Within PBEsol, neutral V_{Si} (next to 4 Si) in GeSi2 (Pmna) (24-atom cell, Si-rich) is found to have a defect formation energy of 2.93 eV.
Within PET-OMAD-S (machine-learned potential), a neutral Ta vacancy in Hf2TaAu (P4/mmm) (32-atom cell, from the pure elements) (remark: doubtful: it relaxed to a cell whose proportions differ from the given one's by over 8%) is found to have a defect formation energy of 1.47 eV.